Computed values

PBEsol ΔSCF on r2SCAN+rVV10 geometries run on pristine β-Si3N4(0001), Pt atom (bonded to 5 C, and to N of the surface) of intact adsorbed Pt(MeCp)Me3, coverage 0.67 per nm² (remark: its lab check passed, but had no case like this; the surface is metastable, as it has a lower form; partly dissociated, with a bond stretched by over 18%; its calibration, in a metal, may not carry over; at best metastable, as a reacted form is lower; less sure for a transition metal in a compound) finished: core-level Pt 4f7/2 binding energy (from the vacuum level of the adsorbate-free surface, calibrated to one measured line) = 79.25 eV
RPBE ΔSCF on r2SCAN+rVV10 geometries run on bare Pt(111), surface Pt atom (bonded to 9 Pt, and to Co of the adsorbate; level with the adsorbate-free surface's top heavy atom) beside the adsorbed product of the step CCTBA → CO* + C11H10Co2O5* (CCTBA dissociates at its Co-C bond), coverage 0.94 per nm² (remark: its lab check passed, but had no case like this; the program warned about the relaxation's electronic state; the product may have lower forms) finished: core-level Pt 4f7/2 binding energy (from the Fermi level, calibrated to one measured line) = 70.94 eV, core-level Pt 4f7/2 binding-energy shift (relative to the substrate's own line) = -0.12 eV